{"formula": "Hf1 Se4 Ti2", "sg": "Pnnm", "xc": "r2SCAN+rVV10", "rigidity modulus [GPa]": 58, "Young's modulus (Y) [GPa]": 144}
{"formula": "Al2 Mg1 Ni1 O6", "sg": "R-3", "xc": "r2SCAN", "rigidity modulus [GPa]": 136, "Young's modulus (Y) [GPa]": 339}
{"formula": "Ti2VO6", "sg": "P21/c", "xc": "r2SCAN+U", "rigidity modulus [GPa]": 100, "Young's modulus (Y) [GPa]": 261}
{"formula": "Co2 Ta1 Zn1", "sg": "Fm-3m", "xc": "r2SCAN", "rigidity modulus [GPa]": 107, "Young's modulus (Y) [GPa]": 272}
{"formula": "B3 N1 O3", "sg": "Pmc21", "xc": "r2SCAN", "rigidity modulus [GPa]": 211, "Young's modulus (Y) [GPa]": 494}
{"formula": "Fe4 Sb1", "sg": "I4/mmm", "xc": "r2SCAN", "rigidity modulus [GPa]": 48, "Young's modulus (Y) [GPa]": 129}
{"formula": "Co1 Sc1 Te1", "sg": "F-43m", "xc": "r2SCAN", "rigidity modulus [GPa]": 74, "Young's modulus (Y) [GPa]": 184}
{"formula": "Ba1 O6 U2", "sg": "Pnma", "xc": "r2SCAN+U", "rigidity modulus [GPa]": 47, "Young's modulus (Y) [GPa]": 122}
{"formula": "O6 Sn1 V2", "sg": "P-31m", "xc": "r2SCAN", "rigidity modulus [GPa]": 113, "Young's modulus (Y) [GPa]": 291}
{"formula": "seifertite (SiO2)", "xc": "r2SCAN", "rigidity modulus [GPa]": 237, "Young's modulus (Y) [GPa]": 573, "measured": "SiO2 (amorphous, fused quartz): shear modulus 31.2 GPa (298 K), Young's modulus 73.1 GPa"}
{"formula": "ordered AlTe0.5Se0.5", "sg": "P63mc", "xc": "r2SCAN+rVV10", "rigidity modulus [GPa]": 17, "Young's modulus (Y) [GPa]": 42}
{"formula": "O6 Sb1 Zr2", "sg": "Cc", "xc": "r2SCAN", "rigidity modulus [GPa]": 86, "Young's modulus (Y) [GPa]": 220}
{"formula": "MnCo2Ga8", "sg": "Cmmm", "xc": "r2SCAN", "rigidity modulus [GPa]": 54, "Young's modulus (Y) [GPa]": 135}
{"formula": "B2 C6 Mg1", "sg": "P21/c", "xc": "r2SCAN", "rigidity modulus [GPa]": 99, "Young's modulus (Y) [GPa]": 241}
{"formula": "B1 N1 Np1", "sg": "Cmcm", "case": "spin polarisation off", "xc": "r2SCAN", "rigidity modulus [GPa]": 127, "Young's modulus (Y) [GPa]": 322}
{"formula": "Cu1 Fe1 Hg1 S3", "sg": "C2", "xc": "r2SCAN", "rigidity modulus [GPa]": 20, "Young's modulus (Y) [GPa]": 56}
{"formula": "CuFe2O2F4", "sg": "P42/mnm", "xc": "r2SCAN+U", "rigidity modulus [GPa]": 52, "Young's modulus (Y) [GPa]": 139}
{"formula": "Al1 As3 Ga2", "sg": "Imm2", "xc": "r2SCAN", "rigidity modulus [GPa]": 47, "Young's modulus (Y) [GPa]": 116}
{"formula": "Fe1 Ni3", "sg": "P63/mmc", "xc": "r2SCAN", "rigidity modulus [GPa]": 105, "Young's modulus (Y) [GPa]": 270}
{"formula": "YPt5Al2", "sg": "I4/mmm", "xc": "r2SCAN", "rigidity modulus [GPa]": 74, "Young's modulus (Y) [GPa]": 196}
{"formula": "ordered Mg1.5Zn0.5Fe2Pd3Al3", "sg": "Pmmm", "xc": "r2SCAN", "rigidity modulus [GPa]": 58, "Young's modulus (Y) [GPa]": 150}
{"formula": "Cu3 O14 P4 Pd1", "sg": "P-1", "xc": "r2SCAN+rVV10", "rigidity modulus [GPa]": 38, "Young's modulus (Y) [GPa]": 95}
{"formula": "CaFeO2", "sg": "I41/amd", "xc": "r2SCAN+U", "rigidity modulus [GPa]": 74, "Young's modulus (Y) [GPa]": 187}
{"formula": "ordered Zr0.5Ti0.5CrSn0.5Ge0.5", "sg": "Pmc21", "xc": "r2SCAN", "rigidity modulus [GPa]": 52, "Young's modulus (Y) [GPa]": 134}